Computed values

Formula  System  Theory  Remark  Initial-state O 1s binding-energy shift (relative to its element's mean in the defect-free film) [eV]  Initial-state O 1s binding-energy shift (relative to the same atom without the defect) [eV]
InGaZnO₄ (amorphous, low density, 5.24 g/cm³)  O atom (bonded to 1 In, 2 Ga and 1 Zn; to 2 Ga and 1 Zn without the defect; 2.77 Å from the defect) at an O vacancy (charge +2; the missing O was bonded to 2 In and 1 Zn; nearest metals In at 2.0 Å, In at 2.1 Å, Zn at 2.3 Å, Ga at 3.1 Å and Zn at 3.2 Å)  DFT (r2SCAN)  not checked against measurements; a learned potential made the glass; includes a lasting rearrangement of the glass; without the cell's charged background, about 0.2 eV higher per unit of positive charge; with the core hole its sign may differ  0.97  0.69